DFT results

We ran PBEsol on monoclinic Mn4CoGa in C2/m (remark: doubtful) and found that its volume is 11 Å³ per atom.
When BeZnSn2As4 in I-4 is calculated with AK13, the hole mass (harmonic mean over directions) is 0.183 m_e.
When AlNO4 in P21 is calculated with MGGAC, the electron effective mass is 0.55 electron masses.
We ran MACE-MPA-0 (machine-learned potential) on Zr4AuCu in Cmmm and found that its lowest optical phonon at the zone centre (negative if imaginary) is 41.44 cm⁻¹.
We ran PBEsol+DMFT on tetragonal HfNi2Si2 in I4/mmm and found that its largest lasting moment of a d shell in the paramagnet is 0.046 μB, its largest instantaneous moment of a d shell is 0.963 μB and its mass enhancement of the quasiparticles is 1.132.
When rhombohedral GaAlB2N4 in R3m (+1% (0001) biaxial strain) is calculated with LAK, the volume is 9 Å³ per atom.
When AlB4N5 in I-4 is calculated with PBEsol+D3, the electron effective mass is 0.41 electron masses.
We ran PET-OMat-S (machine-learned potential) on orthorhombic ordered Mg0.75Zn0.25O in Pmm2 (external pressure of 8 GPa) and found that its volume is 11 Å³ per atom.